First-principles data

crystal  symmetry  method  result
orthorhombic Rb2NiBr2Cl2  Cmmm  r²SCAN+U+rVV10  field gradient Vzz (Rb) 1.50 ×10²¹ V/m²; field gradient's asymmetry (Rb) 0.19; quadrupole coupling size (Rb) 4.85 MHz; highest NQR line (Rb) 2.44 MHz; field gradient Vzz (Ni) -16.3 ×10²¹ V/m²; field gradient's asymmetry (Ni) 0.15
orthorhombic Cs2NiMnS4  Fddd  r²SCAN+rVV10  states at the Fermi level 0.34 per eV per atom
GaVSe3  P21/m  r²SCAN+rVV10  mean Bader basin volume (Ga) 14.4 Å³; mean Bader basin volume (V) 10.8 Å³; mean Bader basin volume (Se) 30.0 Å³
orthorhombic Ba5AlMo2O11  Pnma  r²SCAN+U  electron effective mass 40.00 electron masses